First-principles data

[rev-vdW-DF2] reaction Pt(cyclo[CCHCHCHCH])(CH3)3* → Pt(CH3)3* + cyclo[CCHCHCHCH]* on Si-terminated PtSi(011) (axes b < a < c): Pt–C distance in the transition state, breaking bond = 2.59 angstrom, magnitude of the TS imaginary frequency with the slab atoms held fixed = 158 cm⁻¹, net Bader charge on the adsorbate in the activated complex = -1.36 e, change in forward activation energy on including zero-point energy = -0.02 eV
[r2SCAN] GaN (P63mc), ordered alloy with In on 1 of 4 Ga sites, wurtzite structure, neutral Ga3InN4 cell of symmetry P3m1, In fills whole (0001) planes, in tension along [0001], other stresses relaxed: separation of the indium–nitrogen neighbours most extended by the load at 0% applied tensile strain = 2.176 angstrom, separation of the indium–nitrogen neighbours most extended by the load at 1% applied tensile strain = 2.189 angstrom, separation of the indium–nitrogen neighbours most extended by the load at 2.5% applied tensile strain = 2.208 angstrom, separation of the indium–nitrogen neighbours most extended by the load at 5% applied tensile strain = 2.251 angstrom, separation of the indium–nitrogen neighbours most extended by the load at 7.5% applied tensile strain = 2.304 angstrom, separation of the indium–nitrogen neighbours most extended by the load at 10% applied tensile strain = 2.374 angstrom
[rev-vdW-DF2] C2H6_ad → 2 CH3_ad on Mo(321): breaking C–C bond length in the transition state = 2.05 angstrom, magnitude of the TS imaginary frequency with the slab atoms held fixed = 529 cm⁻¹, net Bader charge on the adsorbate in the activated complex = -0.42 e, change in forward activation energy on including zero-point energy = -0.21 eV
[r2SCAN] columbium, monovacancy (V_Nb) (remark: the same calculation in PBEsol missed its lab check): elastic dipole P, with Pij = P δij (positive for expansion of the host) = -8.9 eV
[r2SCAN] amorphous indium gallium oxide with an atomic In:Ga ratio of 1:1, O atom (bonded to 3 In and 1 Ga; 3.04 Å from the defect) at interstitial H (charge -1; as H on metal; nearest metals In at 1.9 Å, In at 2.3 Å, In at 2.7 Å, In at 3.2 Å and Ga at 3.4 Å) (remark: not checked against measurements; a learned potential made the glass; usually not the lowest form at this charge; without the cell's charged background, about 0.2 eV higher per unit of positive charge; with the core hole its sign may differ): initial-state O 1s core-level shift (CLS) from the mean O binding energy in the defect-free film = 0.09 eV, ΔEB(O 1s, initial state) with respect to the same site in the defect-free cell = 0.03 eV
[PBEsol] cubic nickel monoaluminide (Pm-3m, cubic), random distribution of Ni on the Al sublattice, 2.8 per 100 lattice sites, or 6% of the Al sites: density = 6.25 g/cc, ΔV/V0 vs. the defect-free crystal with equal site count (uncertainty ≥ 0.5 percentage points) = -0.4 %
[harmonic transition-state theory on RPBE//rev-vdW-DF2] reaction CHNH* → CH* + NH* on Ni-terminated δ-Ni2Si(100) (axes b < a < c): 200 °C forward rate constant, log10(k/s⁻¹) = -3.2, 300 °C forward rate constant, log10(k/s⁻¹) = -0.4, 400 °C forward rate constant, log10(k/s⁻¹) = 1.7, log10 of the site-normalized backward rate constant in s⁻¹ at unit coverages, 300 °C = 5.2
[LAK on r2SCAN geometries] low-density non-crystalline InGaZnO4 (mass density 5.53 g/cm³), O atom (bonded to 1 In and 2 Ga; 3.13 Å from the defect) at an O vacancy (charge 0; the missing O was bonded to 3 In; nearest metals In at 1.8 Å, In at 2.3 Å, In at 2.3 Å, Ga at 3.6 Å and Zn at 3.6 Å) (remark: such values missed their lab check; a learned potential made the glass): ¹⁷O quadrupole coupling constant (C_Q) = 4.06 MHz
[TASK on r2SCAN geometries] C-doped InAs (F-43m, 6.6×10²⁰ cm⁻³, 3.7% of As sites substituted), periodic array of neutral dopants, at the undoped r2SCAN+rVV10 lattice, no spin-orbit coupling (remark: not checked against measurements): computed band gap Eg of the undoped host = 0.674 eV
[HISS] O interstitial in an amorphous In-Ga mixed oxide (In:Ga = 1:5 by moles of metal), at a site where it rests at charge 0 as a peroxide ion, with O bonded to Ga at 1.85 Å, Ga at 2.34 Å, and O bonded to Ga at 1.96 Å, In at 2.18 Å, Fermi level at the conduction band minimum, against ½O2 (remark: a learned potential made the glass; not checked against measurements, and a related check on crystals missed; one site in one model): energy of formation for charge state 0 = 1.13 eV
[PBEsol + Landauer transport] Σ29 (520)[001] symmetric tilt grain boundary in CsCl-type RhAl (remark: the same calculation in r2SCAN missed its lab check on pure metals' clean boundaries): ASR (area-specific resistance) = 3.92 fΩ m², mean electron reflectivity = 64.1 %, Landauer conductance per unit cross-sectional area = 0.1636 ×10¹⁵ S/m²
[vdW-DF2] 1,2,4-triazole adsorbed on bare W(110), coverage 0.88 per nm², intact: shortest bond from adsorbate N to surface W = 2.22 angstrom
[transition-state theory on ωB97M-V//PBE0-D3(BJ)] the gas-phase reaction Si(NMe2)3(OiPr) → Si(NMe2)3(OH) + propene (remark: not checked against measurements): common logarithm of the unimolecular rate coefficient in the high-pressure limit (s⁻¹), 200 °C = -15.1, common logarithm of the unimolecular rate coefficient in the high-pressure limit (s⁻¹), 300 °C = -10.1, common logarithm of the unimolecular rate coefficient in the high-pressure limit (s⁻¹), 400 °C = -6.5
[PBE0-D3(BJ)/SMD//B3LYP-D4] aqueous cleavage of the Si-B bond of Si(OH)3-BH3⁻ (a cluster model of boron-doped silicon) by OH⁻, 3 further explicit waters, etchant at 1 mol/L, a second alternative to the lowest path found, direct path with no adduct (remark: this method missed its lab check; continuum solvation is poor at so high a charge): ΔG‡ at 25 °C (maximum rise in G from the reactants or any prior minimum) = 147.9 kJ/mol
[binary-encounter-Bethe (BEB) theory on Hartree-Fock orbitals with an ωB97M-V threshold] gaseous BrF2, name: bromine difluoride (remark: not checked against measurements): total cross section for ionization by electron impact at 15 eV = 0.185 Å², total cross section for ionization by electron impact at 20 eV = 0.884 Å², total cross section for ionization by electron impact at 30 eV = 2.51 Å², total cross section for ionization by electron impact at 50 eV = 4.24 Å², total cross section for ionization by electron impact at 70 eV = 4.92 Å², total cross section for ionization by electron impact at 100 eV = 5.16 Å²
[r2SCAN+rVV10] monoclinic Hf0.5Zr0.5O2 (P21/c) alloyed with Lu and Ta at 6.25% and 6.25% of the metal sites, respectively, stress-free, one quasi-random Hf14Zr14Lu2Ta2O64 cell (remark: not checked against measurements): shortest pseudocubic lattice parameter = 5.111 angstrom, intermediate pseudocubic lattice parameter = 5.208 angstrom, longest cell edge in the pseudocubic setting = 5.274 angstrom
[RPBE] L12 Cu3Au (remark: not checked against measurements): EPC constant λ = 0.157, λtr = 0.158, logarithmically averaged phonon energy ħω_log = 12.9 meV [lab value: electron–phonon coupling constant 0.13 (ordered, 4.2 K, ordered (annealed) alloy, point-contact lambda derived from spectra, point-contact spectroscopy)]
[binary-encounter-Bethe (BEB) theory on Hartree-Fock orbitals with an ωB97M-V threshold] gaseous TiEt, name: ethyltitanium (remark: not checked against measurements; Hartree-Fock's electronic state may differ from DFT's): total cross section for ionization by electron impact at 8 eV = 0.654 Å², total cross section for ionization by electron impact at 10 eV = 1.42 Å², total cross section for ionization by electron impact at 12 eV = 2.29 Å², total cross section for ionization by electron impact at 15 eV = 3.70 Å², total cross section for ionization by electron impact at 20 eV = 6.04 Å², total cross section for ionization by electron impact at 30 eV = 8.82 Å²
[RPBE at r2SCAN's lattice] low quartz (silicon(IV) oxide), defect pair of a gallium substitutional on silicon and a carbon substitutional on silicon (Ga_Si–C_Si), charge -1, C1 symmetry, local vibrational mode: the 3rd highest of 5, in a phonon gap (remark: its lab check passed, but had no case like this): harmonic frequency = 910 cm⁻¹
[B2GP-PLYP-D3(BJ)//ωB97X-D3(BJ)] gas-phase ion-pair formation e⁻ + Ta(NEt)H3 → TaH3⁻ + NEt⁺ (rearranged) + e⁻ (remark: not checked against measurements): Eth (thermochemical, 0 K) = 13.02 eV
[ωB97M-V//ωB97X-D3(BJ)] gas-phase dissociation SiF4(thf)⁺ (in loosely held pieces) → SiF3(thf)⁺ + F, thf: tetrahydrofuran (remark: not checked against measurements): dissociation energy (T = 0 K) = 2.45 eV
[r2SCAN+rVV10 + spin-orbit coupling] Y_W point defect in suspended monolayer 2H-WS2 (remark: such values missed their lab check): transition level ε(+1/0) measured from the VBM = -0.21 eV, transition level ε(+1/0) measured down from the CBM = 1.92 eV, Fermi-level position of the +1/0 charge-state transition, with the vacuum level as zero = -5.93 eV, transition level ε(0/-1) measured from the VBM = 0.62 eV, transition level ε(0/-1) measured down from the CBM = 1.09 eV, Fermi-level position of the 0/-1 charge-state transition, with the vacuum level as zero = -5.10 eV
[r2SCAN-D4/SMD//B3LYP-D4] the aqueous cleavage of the Si-O bond of Si(OH)3-OH by OH⁻, 3 further explicit waters, etchant at 1 mol/L, associative path (remark: this method missed its lab check): ΔG‡ at 25 °C (maximum rise in G from the reactants or any prior minimum) = 51.3 kJ/mol, log10 of the Eyring rate constant per bond (s⁻¹) at 25 °C and 1 M etchant = 3.8
[HSE06 on r2SCAN geometries] amorphous gallium zinc oxide with an atomic Ga:Zn ratio of 1:2, O atom (bonded to 3 Zn; to 1 Ga and 2 Zn without the defect; 2.63 Å from the defect) at an O vacancy (charge 0; the missing O was bonded to 2 Ga and 2 Zn; nearest metals Ga at 1.6 Å, Ga at 1.7 Å, Zn at 2.6 Å, Zn at 2.8 Å and Zn at 3.3 Å) (remark: such values missed their lab check; a learned potential made the glass; includes a lasting rearrangement of the glass): ¹⁷O quadrupole coupling constant (C_Q) = 5.38 MHz